Simulation summary

AuCd–amorphous HfO2 interface
functional: r2SCAN with HSE06 band edges
remark: a learned potential made the glass; doubtful
EF − Ev at the interface: 3.78 eV

crystalline Nb3WC4–amorphous HfO2 interface
functional: r2SCAN with HSE06 band edges
remark: a learned potential made the glass; doubtful
EF − Ev at the interface: 3.797 eV

crystalline AgPd–amorphous Al2O3 interface
functional: r2SCAN with HSE06 band edges
remark: a learned potential made the glass; doubtful
EF − Ev at the interface: 3.661 eV

largely disordered Lu3Pt–amorphous HfSiO4 interface, interfacial oxygen 4.5 nm⁻²
functional: r2SCAN with HSE06 band edges
remark: a learned potential made the glass; doubtful
EF − Ev at the interface: 5.133 eV

Re3Zr–amorphous HfO2 interface
functional: r2SCAN with HSE06 band edges
remark: a learned potential made the glass; doubtful
EF − Ev at the interface: 4.146 eV

Pm-3m VTc(100) on C2/c Bi2Se3O10(11-1)
functional: r2SCAN+rVV10 with HSE06 band edges
remark: this method failed a lab check: a barrier's change between two metals on one substrate
EF − Ev at the interface: 3.48 eV

amorphous Si3N4 in contact with GaN(000-1)
functional: r2SCAN with dielectric-dependent hybrid r2SCAN band edges
remark: this method missed its lab check
valence band offset of GaN with respect to Si3N4: 0.14 eV
internal photoemission threshold: 4.67 eV
expt.: the interface of GaN with Si3N4: valence band offset = 0.6 eV (Si3N4's edge is the higher, MBE film, in situ XPS)

I4/mcm Ta2Ni(101) on Pm-3m CsPbF3(100)
functional: r2SCAN+rVV10 with HSE06 band edges
remark: this method failed a lab check: a barrier's change between two metals on one substrate
EF − Ev at the interface: 0.67 eV

crystalline TaZrN2 on amorphous Al2O3
functional: r2SCAN with HSE06 band edges
remark: a learned potential made the glass; doubtful
EF − Ev at the interface: 3.62 eV

largely disordered CuTi on amorphous HfO2 with 2 O/nm² between them
functional: r2SCAN with HSE06 band edges
remark: a learned potential made the glass; doubtful
EF − Ev at the interface: 4.255 eV

Co3W–amorphous ZrO2 interface
functional: r2SCAN with HSE06 band edges
remark: a learned potential made the glass; doubtful
EF − Ev at the interface: 3.545 eV

ReSi–amorphous Al2O3 interface
functional: r2SCAN with HSE06 band edges
remark: a learned potential made the glass; doubtful
EF − Ev at the interface: 4.299 eV